Formula	Space group	Case	Functional	Remark	Result	expt.
AlCo2Ti2	P4/mbm	(100)-oriented surface, 6.8 Å film	EAM (force field)	-	E_surf 1.4 J m-2	-
Fe3Ge	Fm-3m	(110) surface, 4.0 Å film	MGGAC	-	near-Fermi-level density of states (DOS, window half-width ≈ 0.2 eV) 0.772 states/eV per atom; spin polarization around the Fermi energy -65.32 %; highest spin magnetic moment among all atomic sites 3.023 μ_B	-
Al4CuNi2Co	P4mm	neutral Ni-on-Al antisite (NiAl) (next to 6 Al, 4 Cu and 4 Ni), 32-atom cell, from the pure elements	DFT-r2SCAN	-	defect formation energy 0.8 eV	-
PdAg2O2	C2/m	(110)-oriented surface, 5.6 Å film	r2SCAN+rVV10	doubtful: it includes the strain energy of another functional's geometry	E_surf 1.6 J m-2	-
IGZO	R3m	-	r2SCAN0	-	theoretical largest eigenvalue gap in the neighborhood of the Fermi level 4.227 eV; theoretical ε(lowest unoccupied) − ε(highest occupied) 4.227 eV	InGaZnO4 (R-3m): band gap 3.5 eV (single crystal)
TbIr3B2	P6/mmm	C substituting for B, 1 in 12	DFT-r2SCAN	doubtful: it includes the strain energy of another functional's geometry	energy of substitution 2.4 eV	-
Fe5GaSn2	Cmmm	-	DFT-PBEsol	-	near-Fermi-level density of states (DOS, window half-width ≈ 0.4 eV) 1.025 states/eV per atom; spin polarization around the Fermi energy -47.97 %; highest spin magnetic moment among all atomic sites 2.438 μ_B	-
CuAg3	P4/nmm	(100)-oriented surface, 8.5 Å film	vdW-DF-C09	-	vacuum work function 4.2 eV	-
NiHf2Si2	P4/mbm	-	DFT-PBEsol	-	near-Fermi-level density of states (DOS, window half-width ≈ 0.4 eV) 0.395 states/eV per atom; G_H 98.91 GPa; E_VRH 248.8 GPa; C11 256.7 GPa; C12 120.7 GPa; C13 128.7 GPa	-
WMoPt4	P4/mmm	(110) surface, 7.8 Å film	PET-OMAD-S (machine-learned potential)	-	E_surf 2.6 J m-2	-
Cu4Au5Ge	P4/mmm	(110)-oriented surface, 8.8 Å film	DFT-r2SCAN	-	vacuum work function 4.9 eV	-
Ge3Si	I-42d	-	MACE-MPA-0 (machine-learned potential)	-	ΔH_f 0.0 eV per atom	-
GaZnAu2Sr	I-4m2	neutral native Sr interstitial (Sr(i)), 25-atom cell, from the pure elements	SevenNet-0 (machine-learned potential)	-	defect formation energy 1.7 eV	-
AgPbAsS3	P21/c	Cl substituting for S (3-fold site), 1 in 12	DFT-r2SCAN	-	energy of substitution -0.2 eV	-
RhRuHf2	Fm-3m	Ag dopant on a Rh site (AgRh), 1 in 8	r2SCAN+rVV10	-	energy of substitution 2.1 eV	-
AlAgRuMo5	Pmm2	neutral interstitial O atom (O(i)), 32-atom cell	DFT (LDA)	-	near-Fermi-level density of states (DOS, window half-width ≈ 0.4 eV) 0.588 states/eV per atom	-